Calculations on a Ru atom occupying a Ga lattice site in delafossite silver gallium oxide (space group R$\bar{3}$m) (on 1 of 7 sublattice sites) with vdW-DF-cx (remark: doubtful: it includes the strain energy of another functional's geometry) yield a substitution energy of 3.06 eV.
With r2SCAN+D3(BJ)-ATM+SOC, we obtain for Cu substituting for In in Pd3In (space group Pm-3m) (25% Cu) a density of states within about 0.4 eV of the Fermi level of 0.794 states/eV per atom.
With r²SCAN, we obtain for a neutral Ar interstitial in CaPt3B (space group P-31m) (30-atom cell) a density of states within about 0.4 eV of the Fermi level of 0.278 states/eV per atom.
Calculations on Nb$_3$W$_4$Mo$_4$ (space group C2/m) with vdW-DF2 yield a calculated band gap of 0.00 eV.